Computed values

Q: What does r2SCAN molecular dynamics give for the recoil ejection of N from the surface of bare (100)-oriented TiN surface (kick 50° from the outward normal at a random open azimuth to the N atom, which has 5 N-Ti bonds to the surface and is outermost, 0.71 nm² cell at 0 K, one trajectory after a recoil of 12.61 eV)?
A: The perpendicular kinetic energy E_⊥ of N at 68.26 fs is 0.61 eV.

Q: What does CCSD(T)//ωB97X-D3(BJ) give for the dissociative attachment process e + CHClBr → Cl⁻ + CHBr in the gas phase (remark: not checked against measurements; a ground state's spin is unsure; spin-contaminated)?
A: The thermochemical reaction threshold ΔE(0 K) is 0.06 eV.

Q: What does r²SCAN give for an In atom (bonded to 6 O; 3.74 Å from the defect) at an O vacancy (charge +2; the missing O was bonded to 1 In, 1 Ga and 2 Zn; nearest metals Zn at 2.2 Å, Zn at 2.4 Å, In at 2.4 Å, Ga at 3.0 Å and In at 3.6 Å) in amorphous InGaZnO4 (remark: such values missed their lab check, which had only other elements; a learned potential made the glass; includes a lasting rearrangement of the glass; the sign means little, as η is near 1)?
A: The C_Q(¹¹⁵In) is 156 MHz and the electric-field-gradient (EFG) asymmetry η is 0.98.

Task: estimate the LAK on r2SCAN geometries result for an O atom (bonded to 1 Ga and 2 Zn at 1.84 to 1.97 Å) in amorphous In-Ga-Zn oxide (In:Ga:Zn = 1:1:2) (defect-free, quenched sample 3) (remark: such values missed their lab check; a learned potential made the glass).
Answer: ¹⁷O QCC (C_Q) 5.84 MHz